Formula; Case; Method; Remark; E^f at E_F of the metal electrode, vs. O2 molecules [eV]; Electrode scavenging energy for this O, substituting an interior N that is pushed to or towards the interface, negative if favorable [eV]; Energy change on moving this site's O atom to the closer interface (negative if energetically favorable) [eV]
V_O in TiN(001)/a-HfO2/TiN(001) with 5.2×10¹⁴ cm⁻² extra O; distance to the outermost electrode plane 5.6 Å, interface 2, in am-HfO2, coordination 3 Hf, sheet density 8.6×10¹³ cm⁻²; LAK; "one site in one model; the defect moves or rebonds away from this site; includes another atom's leaving its site; includes a wider rearrangement of the stack; not checked against measurements"; 1.98; 2.60; 0.36